First-principles data

r2SCAN+rVV10 gives the etch step (*O)SiF3 + HF(g) + NH3(g) → *OH + NH3(g) + SiF4(g) (HF breaking the last Si-O back bond, with NH3 as the proton's relay; once the site has reacted with 2 HF) on α-cristobalite SiO2(101) with 4.9 × 10¹⁴ NH2 cm⁻² (simulation cell of 1.63 nm²) (remark: not checked against measurements; the surface is metastable, as it has a lower form) an E_coads (both molecules before reaction, negative when bound) of -1.36 eV, a reaction energy ΔEr (free reactants → free products) of 0.25 eV, a reaction energy ΔE at the most favourable site found (isolated reactants to isolated products) of -0.06 eV and a ΔE_rxn from isolated reactants to adsorbed products (before desorption) of -1.00 eV. rev-vdW-DF2//r2SCAN+rVV10 predicts that the etch step (*Si)2(*SiH)SiF + HF(g) + H2O(g) → (*Si)2SiF2 + *SiH2 + H2O(g) (HF breaking the Si-Si dimer bond, with H2O as the proton's relay; doped with P; P in place of a subsurface Si, two bonds from the site) on H/Si(100)-(2×1) with H-Si-Si-H dimers (simulation cell of 1.18 nm²) (remark: not checked against measurements; a state is metallic, and so sensitive to the k-mesh) has an E_coads (both molecules before reaction, negative when bound) of -0.87 eV.